Mn2ZrSnO6 [R3], at T = 300 K
functional: r²SCAN+U
median heat-carrier MFP: 56 nm
median velocity of the phonons responsible for heat conduction: 3.4 km/s
τ_median of heat-conducting phonons: 12 ps

LiDyO2 [Pnma], electrons
functional: r²SCAN + spin-orbit coupling
maximum power factor per unit relaxation time (PF/τ) at room temperature: 9.0 ×10¹⁰ W/(m K² s)
maximum power factor per unit relaxation time (PF/τ) at 600 K: 24 ×10¹⁰ W/(m K² s)
maximum power factor per unit relaxation time (PF/τ) at 900 K: 43 ×10¹⁰ W/(m K² s)